Calculated properties

MACE-MPA-0 (machine-learned potential) gives rhombohedral Ca2Ni6GaC (space group No. 166) a c44 of 53.44 GPa, an isotropic Poisson ratio (VRH) of 0.314, a longitudinal wave velocity of the polycrystalline aggregate of 5.316 km/s, a speed of sound (shear waves, polycrystal) of 2.771 km/s and a Debye characteristic temperature from elastic data of 379.0 K.
r2SCAN gives monoclinic NaLiV2Se3S (space group No. 12) ((001) biaxial strain, ε∥ = +3%, ε⊥ = 0) an elastic strain energy of 15.30 meV per atom and an average in-plane stress (tensile positive) of 4.372 GPa.
r2SCAN predicts that tetragonal Sr4Zr3O10 (space group No. 139) (+1% [100] uniaxial strain) has a CBM effective mass of 0.54 m_0.
rVV10 predicts that C6H2Ga2Cl2O4 (space group P-1) (+0.8% uniaxial strain along [100]) has a volume per atom of 13 Å^3/atom.
HSE06 gives orthorhombic CaMg2CrSe4 (space group No. 69) (remark: not the ground state) a formation energy from the elements of -1.4 eV per atom.
r2SCAN predicts that trigonal SrPbH2O2ClBr (space group No. 156) (-0.8% [11-20] uniaxial strain) has a volume per atom of 19 Å^3/atom.
r2SCAN gives tetragonal Li2MnCl4 (space group No. 121) (moments aligned ↑↑↓) a largest local magnetic moment (spin contribution) of 4.278 μ_B and an energy relative to the ferromagnetically initialized state of -0.123 meV per Mn atom.
OFR2 predicts that orthorhombic Al2PAs (space group No. 31) (+2.4% [010] uniaxial strain) has a CBM effective mass of 0.33 m_0.
PBEsol predicts that tetragonal Cs2GeCl3Br (space group No. 107) (with the lattice vectors of Cs2SnCl3Br) has a hole conductivity effective mass (directional harmonic mean) of 0.359 m_0.
r2SCAN predicts that triclinic C2H7N3Se2 (space group No. 2) has a calculated energy gap of 1.2 eV.
HSE06 gives orthorhombic Fe5Ge2 (space group No. 72) a calculated energy gap of 0.0 eV.
r2SCAN+rVV10 predicts that orthorhombic SrMnNiGe2 (space group No. 22) (atomic ordering with F222 symmetry) has a near-Fermi-level density of states (DOS, window half-width ≈ 0.4 eV) of 0.518 states/eV per atom, a spin polarization P close to the Fermi level of 7.28 %, a largest local magnetic moment (spin contribution) of 3.846 μ_B and a ΔE relative to the I-4m2 configuration of 18.30 meV per atom.